First-principles data

AmK2O3 in C2/m; DFT (r2SCAN); cohesive energy: 4.42 eV per atom; mass density: 5.98 g/cc
Ir2Ni in Cmcm; r2SCAN+SOC; MAE per unit volume: 0.045 MJ/m³; E_MAE: 0.011 meV per magnetic atom
TiSi2(010) [Cmcm] on a NbB(010) substrate; r2SCAN+rVV10 (remark: the work of separation and contact potential missed their lab checks); CPD: 0.82 eV
MgSn2O3 in Pnma; r2SCAN shifted to the HSE06 gap; direct-transition absorption coefficient α(589 nm): 3.7 per μm
BiCuOSe in P4/nmm, on the r2SCAN structure; G0W0 from PBE; calculated direct band gap: 1.08 eV
NpH2P2O6 in P-3m1; r2SCAN+rVV10; total magnetic moment per atom: 0.3 Bohr magnetons per atom
CoMnVGe in F-43m; r2SCAN+SOC; orbital moment per Mn atom (M ∥ c): 0.007 Bohr magnetons; Mn orbital moment for magnetization along the a axis: 0.011 Bohr magnetons
MgIrGa in I4mm; DFT (r2SCAN); principal EFG component Vzz at the Ir site: -15.7 ×10²¹ V/m²; EFG asymmetry parameter η at the Ir site: 0.00
Pd5FeTe in P4/mmm; r2SCAN+SOC; orbital moment per Fe atom (M ∥ c): 0.067 Bohr magnetons; Fe orbital moment for magnetization along the a axis: 0.062 Bohr magnetons
C8H4CuN4NiS4 in P42/mmc, at T = 300 K; r2SCAN+rVV10; coherences' conductivity κC as a percentage of total lattice thermal conductivity: 18
Mn2CaAsO4 in C2; r2SCAN+U; n(Mn 3d) per atom summed over filled states: 5.2; Mn 3d-band center vs. VBM (occupied states): -3.58 eV; n(As 4s) per atom summed over filled states: 1.5; As 4s-band center vs. VBM (occupied states): -9.46 eV; n(As 4p) per atom summed over filled states: 2.3; As 4p-band center vs. VBM (occupied states): -4.82 eV
Cu2TiSe3 in C2/m, interstitial Cu; DD-RSH-CAM; trap level Et − Ev (+1/0): 0.51 eV; trap depth Ec − Et (+1/0): 0.42 eV
Gd2CaS2F4 in I4/mmm; DFT (r2SCAN); Weiss temperature: -0.97 K
zinc-blende Ge0.5Si0.5 in F-43m, substitutional tantalum impurity at the germanium site; DD-RSH-CAM; ZPL energy for hole capture by the -1 charge state: 0.52 eV; reorganization energy for hole capture by the q = -1 defect: 0.12 eV; average phonon energy ⟨ħω⟩ for hole trapping at a defect of charge -1: 35 meV; Eem (radiative h⁺ capture, initial charge -1): 0.40 eV; full width at half maximum of the emission band at 300 K for hole capture at charge -1: 0.19 eV
ScK2Si4O10F in I4/m, at T = 300 K; DFT (r2SCAN); median free path ℓ of the phonons that carry heat: 2.9 nm; median lifetime of heat-carrying phonons: 1.8 ps
Ga3AuAg4Sr2 in P-4m2; DFT (r2SCAN); principal EFG component Vzz at the Au site: 6.68 ×10²¹ V/m²; EFG asymmetry parameter η at the Au site: 0.00